Crystal; Space group; System; Method; Remark; Result
BrClO2Pb2Sr; P-1; -; hybrid DFT (HSE06); -; calculated VBM–CBM gap 3.38 eV
beta-Lu2O7Si2; -; silicon-site vanadium, 1/6 substitution; DFT (r2SCAN); -; "total spin magnetic moment of the cell 1 μ_B; largest atomic spin magnetic moment 0.781 μ_B"
AgSbTe2; P-3m1; neutral antisite silver on the antimony sublattice (site 2 of 2), 36-atom simulation cell; DFT (LDA); -; average DOS within approximately ±0.4 eV of the Fermi level 0.445 states/eV per atom
Pt8Te; I4/mmm; (001) surface, 5.9 Å film; DFT (r2SCAN); -; "average distance from each atom to its closest neighbor 2.754 Å; height difference between the highest and lowest nuclei in the film 4.122 Å; shortest interatomic distance d_min 2.721 Å"
gadolinium platinum silicide (GdPtSi); I41md; (100) surface plane, 8.2 Å thin film; DFT (r2SCAN); -; magnetic moment per atom 2.44 μB per atom
Cs4BeAsP; R3m; -; PBE0+SOC; -; atomic volume 42.2 Å³ per atom
MgZr2Sn; I4/mmm; (100) surface, 8.6 Å film; MS1; -; average DOS within approximately ±0.2 eV of the Fermi level 0.874 states/eV per atom
Sr-Pd-Zn compound Sr4PdZn3; Pmm2; -; hybrid DFT (HSE06); -; average DOS within approximately ±0.4 eV of the Fermi level 0.582 states/eV per atom
Ti-Sn compound Ti2Sn; P63/mmc; tin-site yttrium, 1/12 substitution; DFT (r2SCAN); -; "cell parameter a 4.749 Å; unit-cell parameter c 5.658 Å; ⟨dNN⟩ (dopant site, 11-fold coordination) 3.031 Å; volume change per atom 1.513 %"
Mg6Se5Te; C2/m; -; HSE12; -; atomic volume 21.3 Å³ per atom
D03 Fe3Ge; -; iron-site tantalum (next to 4 Fe and 4 Ge), 1/24 substitution; rVV10; -; "average DOS within approximately ±0.4 eV of the Fermi level 0.898 states/eV per atom; spin polarization around the Fermi energy -12.57 %; total spin magnetic moment of the cell 42.31 μ_B; largest atomic spin magnetic moment 2.518 μ_B"
TaWC; P-3m1; neutral Ta vacancy (site 1 of 2), 48-atom cell; DFT-PBEsol; -; average DOS within approximately ±0.4 eV of the Fermi level 0.413 states/eV per atom
GaS2; P-1; -; PET-OMAD-S+D3(BJ) (machine-learned potential); doubtful: it relaxed to a cell whose proportions differ from the given one's by over 8%; formation enthalpy -0.58 eV per atom
Ta-Nb-Sn compound TaNbSn4; I4/mcm; tin-site arsenic, 1/16 substitution; DFT-PBEsol; -; average DOS within approximately ±0.4 eV of the Fermi level 0.555 states/eV per atom
indium hafnium oxide (In2HfO5); -; slab cut parallel to the (001) plane, around 11 Å in thickness, indices relative to the ordered structure's axes, outermost In exchanged for Ga; N12-SX; -; E_vac − E_CBM 3.87 eV
hafnium nickel silicide (HfNi2Si2); I4/mmm; -; DFT (r2SCAN); -; average DOS within approximately ±0.4 eV of the Fermi level 0.506 states/eV per atom
molybdenum silicide (MoSi2); -; slab cut parallel to the (101) plane, approximately 12 Å thick; hybrid DFT (HSE06); -; average DOS within approximately ±0.2 eV of the Fermi level 0.318 states/eV per atom
BaPdNiZn; R3m; (11-20) surface, 6.5 Å film; DFT-PBEsol; -; surface energy σ 1.01 J m⁻²
La-Sc-Ga compound LaScGa2; P4/mmm; neutral vacancy on the scandium sublattice, supercell size: 32 atoms, reference: pure elements; hybrid DFT (HSE06); doubtful: it includes the strain energy of another functional's geometry; formation enthalpy 1.90 eV
MoSi2C3; P63mc; neutral Cu interstitial, 48-atom cell; rev-vdW-DF2; -; average DOS within approximately ±0.4 eV of the Fermi level 0.341 states/eV per atom
Ba3CaSe2Te2; Cmmm; -; PBEsol+D3(BJ); doubtful: it includes the strain energy of another functional's geometry; formation enthalpy -1.80 eV per atom
Hf-Ni compound HfNi4; I4/m; -; DFT (r2SCAN); -; atomic volume 12.3 Å³ per atom
Cd7HgS7Se; Cm; neutral vacancy on the cadmium sublattice (site 2 of 5), 32-atom simulation cell; OFR2; doubtful: the moment doesn't fit the electron count, so bands are partly filled on this k-mesh; "total spin magnetic moment of the cell 1.276 μ_B; largest atomic spin magnetic moment 0.217 μ_B"
NO3Y3; R-3m; nitrogen-site carbon, 1/4 substitution; DFT-PBEsol; -; "total spin magnetic moment of the cell 1 μ_B; largest atomic spin magnetic moment 0.461 μ_B"